Simulation summary

tetragonal Al2CuNi3 [P4/mmm, No. 123] by SCAN+rVV10 (remark: doubtful: the average over energy may be far from the value at the Fermi level itself, and can even change the other way) -> near-Fermi-level density of states (DOS, window half-width ≈ 0.4 eV) 0.424 states/eV per atom
trigonal Cu2UAs2 [P-3m1, No. 164], (11-20) surface, film thickness 8.0 Å by rVV10 -> work function φ 4.1 eV
cubic Y4CaBaO8 [F-43m, No. 216] by WC -> formation energy -3.5 eV atom⁻¹
orthorhombic Cr2Ti3N5 [Immm, No. 71], (0 0 1) surface, film thickness 7.3 Å by r2SCAN meta-GGA -> surface energy γ 2.9 J/m^2
rhombohedral GaAgMgBa [R3m, No. 160] by TM -> near-Fermi-level density of states (DOS, window half-width ≈ 0.2 eV) 0.677 states/eV per atom, avg. Fermi velocity vF 3.368 10⁵ m/s
hexagonal Sn3Hf5 [P6_3/mcm, No. 193], neutral tin interstitial, 32-atom cell, Hf-rich growth conditions by r2SCAN meta-GGA (remark: doubtful) -> defect formation enthalpy ΔHf 1.0 eV
trigonal Cu4Ba3P4 [P-3m1, No. 164] by BLYP -> near-Fermi-level density of states (DOS, window half-width ≈ 0.4 eV) 0.437 states/eV per atom
trigonal Sn3NbS7Se [P3m1, No. 156], antimony atom occupying a selenium lattice site, 1 of 4 replaced by r2SCAN+D3(BJ) -> near-Fermi-level density of states (DOS, window half-width ≈ 0.4 eV) 0.181 states/eV per atom
monoclinic Ga2Ba3Si4 [C2/m, No. 12], (1 1 0) surface, film thickness 7.9 Å by HSE06 hybrid DFT -> calculated band gap 0.0 eV
La3AuGa3Ge2 [P-62m], (10-10) surface, 6.3 Å film by DFT (PBEsol) -> work function φ 2.7 eV
Ga3P2As [C2/m], (001) surface, 10.0 Å film by DFT (PBEsol) (remark: doubtful) -> work function φ 4.5 eV
tetragonal Al3NiRu2 [P4/mmm, No. 123], (1 1 0) surface, film thickness 6.3 Å by HSE06 hybrid DFT -> near-Fermi-level density of states (DOS, window half-width ≈ 0.2 eV) 0.271 states/eV per atom